First-principles data

PBE run on platinum palladium silicide PtPdSi in F-43m, Ag_Pd center, 1 in 8 (remark: doubtful) finished: DOS within ~0.4 eV of EF = 0.418 states/eV per atom
PBE run on HfZrTiN3 in Imm2, (010) surface, 6.7 Å film finished: DOS within ~0.2 eV of EF = 0.363 states/eV per atom